{"compound": "m-ZrO2", "system": "Cl substituting for O neighboring N substituting for O, charge +3, spin 1/2, on the O site with 3 Zr at a mean 2.09 Å and the O site with 3 Zr at a mean 2.09 Å, about C1 symmetry, nucleus: Cl with 4 Zr at 2.45 to 2.97 Å and 3 O at 2.62 to 2.80 Å, part of the defect, 2.99 Å from the atom with the most spin", "method": "DD-PBE0 on HSE06 geometries", "remark": "the isotropic part lacks core polarization", "³⁵Cl isotropic hyperfine coupling constant [MHz]": 4.08, "anisotropic ³⁵Cl hyperfine parameter b (A∥ = a + 2b) [MHz]": 1.28}
{"compound": "4H-SiC", "space_group": "P6_3mc", "system": "As substituting for Si neighboring Cl substituting for C, 4H polytype, charge -1, spin 1/2, on the hexagonal site of C and the hexagonal site of Si, about C1 symmetry, nucleus: Cl with 2 Si at 2.12 to 2.40 Å, part of the defect, 2.4 Å from the atom with the most spin", "method": "DD-PBE0 on HSE06 geometries", "remark": "the isotropic part lacks core polarization", "³⁵Cl isotropic hyperfine coupling constant [MHz]": 16.8, "anisotropic ³⁵Cl hyperfine parameter b (A∥ = a + 2b) [MHz]": 2.92}